DFT results

crystal  symmetry  case  method  remark  result  expt.
(100)-oriented Lu₂Pd₂In surface  P4/mbm, tetragonal  11.3 Å film  optB86b-vdW  -  calculated energy band gap 0.00 eV  -
NbFeSb half-Heusler  -  -  DFT (PBE)  -  calculated minimum vertical band gap 1.162 eV  -
Mg₃InGaO₆  R3m, rhombohedral  point defect P(O) (site 3 of 6), 1 in 18  DFT (PBEsol)  -  a-axis length 3.363 Å; unit-cell parameter c 41.56 Å; mean distance between the dopant and its 4 nearest neighbours 2.426 Å; relative change in volume per atom 4.483 %  -
zincblende Si₀.₅Ge₀.₅  -  point defect Ga(Si), 6.25% Ga  GFN1-xTB (tight binding)  doubtful: the k-points may have missed a band edge, or a crossing of bands  calculated largest Eg near the Fermi energy 0.333 eV  Si0.5Ge0.5 (alloy, amorphous): optical gap = 1.45 eV (film, hydrogenated a-Si,Ge:H, about 50 at.% Ge, glow discharge, Tauc plot)
ordered HfSi₀.₅Ge₀.₅O₄  Cm, monoclinic  -  DFT (PBE)  doubtful  hole eff. mass (directional harmonic avg.) 2.721 m0  -
(010)-oriented ordered Zr₀.₅Ti₀.₅Si surface  Pmc2₁, orthorhombic  10.3 Å film  DFT (PBE)  -  work function 3.82 eV  -
ZrSnSe₄  P2/m, monoclinic  -  PBE+D3(BJ)  -  lowest zone-center optical phonon frequency (negative if imaginary) 33.67 cm⁻¹  -
(100)-oriented C54 TiSi₂ surface  -  7.2 Å film  DFT (PBE)  -  average nearest-neighbour interatomic distance 2.459 Å; film thickness (nucleus to nucleus) 5.926 Å; minimum atomic pair distance r_min 2.393 Å  -
InAl2GaO6  R3  -  DFT (PBEsol)  -  ΘD (elastic) 656.7 K  -
(100)-oriented theta-Al₂O₃ surface  -  5.8 Å film  MS2  doubtful: it includes the strain energy of another functional's geometry  γ_surf 0.72 J/m^2  Al2O3 (phase not stated): mean surface energy = 0.905 J/m² (face)
Rb2ClI  P4/mmm  (110) surface, 11.7 Å film  r2SCAN meta-GGA  -  average nearest-neighbour interatomic distance 3.467 Å; film thickness (nucleus to nucleus) 9.566 Å; minimum atomic pair distance r_min 3.283 Å  -
Mo₃Se₂S₄  -  neutral point defect v(Se) in a sheet, 36-atom cell  HSE06 hybrid DFT  doubtful  conduction band minimum below the vacuum level 4.36 eV  -
cubic WO₃  -  neutral point defect v(W), 32-atom cell  HSEsol  -  calculated energy of the lowest unoccupied state relative to the highest occupied state 0.000 eV; total magnetic moment per cell 6 Bohr magnetons; largest atomic spin magnetic moment 0.889 Bohr magnetons  -
Ga4P2AsSb  Cm  (010) surface, 10.0 Å film  PET-OMat-S (machine-learned potential)  -  γ_surf 0.53 J/m^2  -
(11-20)-oriented SrIn₂SbP surface  P6₃mc, hexagonal  8.8 Å film  DFT (PBEsol)  -  conduction band minimum below the vacuum level 3.45 eV  -
ordered Al₀.₅In₀.₅GaO₃  R3, rhombohedral  -  HSE06 hybrid DFT  -  calculated energy band gap 4.40 eV  -
SiS₂O₆  P2₁/c, monoclinic  -  r2SCAN meta-GGA  -  volume 12.2 Å^3/atom  -
CaRh₂  Fd-3m, cubic  neutral point defect v(Rh), 24-atom cell, Ca-rich  WC  doubtful: it includes the strain energy of another functional's geometry  defect formation enthalpy ΔHf 0.95 eV  -
C  -  point defect P(C) in a sheet, 1 in 32  HSE03  -  conduction band minimum below the vacuum level 4.11 eV  -
(0001)-oriented Na3As-type Na₃Sb surface  -  4.8 Å film  PBE+D3(BJ)  -  valence band maximum below the vacuum level 2.82 eV  Na3Sb (P63/mmc): ionisation energy = 3.1 eV (film, photoelectric threshold energy, photoemission threshold)
BaNi₂Bi₂O₈  R-3, rhombohedral  -  DFT (PBE)  -  density of states within about 0.4 eV of the Fermi energy 0.399 states/eV per atom; spin polarisation of the electronic states near the Fermi level 44.43 %; largest atomic spin magnetic moment 0.644 Bohr magnetons  -
Be₂MnCo  Fm-3m, cubic  neutral point defect Mn(Be), 32-atom cell, from the pure elements  DFT (PBEsol)  doubtful  defect formation enthalpy ΔHf 0.74 eV  -
Nb₂VTiN₄  P-3m1, trigonal  neutral point defect Va(V), 32-atom cell  DFT (PBEsol)  -  avg. 1NN radial relaxation around the defect (+ outward, − inward) 0.072 Å; greatest distance moved by any host atom 0.116 Å  -
NbSSe  P-3m1, trigonal  two-dimensional (2D) nanosheet, 1 layer  DFT-LDA  -  density of states within about 0.2 eV of the Fermi energy 0.911 states/eV per atom  -